Computed values

crystal, space group, case, functional, remark, result, measured
LaScTa2O8, Cm, -, GGA-PBEsol, -, formation energy -3.23 eV/atom, -
2H-SSeW, -, "2D slab, 2 layers", rev-vdW-DF2, doubtful, ionization potential 4.42 eV, -
Co2Si2Zr, I4/mmm, -, GGA-PBEsol, -, density of states within about 0.2 eV of the Fermi level 0.498 states/eV per atom, -
wurtzite AsGa, -, "(11-20) facet, 6.1 Å film", GGA-PBE, -, ionization potential 5.32 eV, AsGa (phase not stated): ionisation energy = 5.47 eV (photothreshold)
BiO6SbSr, P312, -, PBEsol+D3(BJ), -, formation energy -1.65 eV/atom, -
CdMgO6Sn2, R3, -, SevenNet-l3i5+D3(BJ) (machine-learned potential), -, formation energy -1.84 eV/atom, -
I-Cu2S4W, -, "2D slab, 3 layers", LDA, -, cleavage energy 0.33 J/m2, -
AuCu5, -, "(001) film, about 13 Å thick ({111} on the underlying cubic axes)", GGA-PBE, -, calculated band gap 0.00 eV, -
MoO3, P4/nmm, -, GGA-PBEsol, -, density 4.270 g/cm³; mean distance to the nearest neighbour 1.792 Å; lattice constant a 5.248 Å; lattice constant c 4.064 Å; mean distance from Mo to its 6 nearest neighbours 1.935 Å, "MoO3 (molybdite, orthorhombic, Pnma): density = 4.692 g/cm³ (294 K)"
TaNbC, P3m1, "neutral Ta-on-Nb antisite, 27-atom cell", GGA-PBEsol, -, density of states within about 0.4 eV of the Fermi level 0.359 states/eV per atom, -
ordered PtGe0.5Si0.5, -, "slab cut parallel to the (100) plane, about 7 Å thick ({110} on the underlying tetragonal axes), with Zr for the outermost Ge", PBEsol+SOC, -, density of states within about 0.2 eV of the Fermi level 0.424 states/eV per atom, -
AuCo3Sn4, P2/m, -, GGA-PBEsol, -, mean distance from Co to its 8 nearest neighbours 2.599 Å, -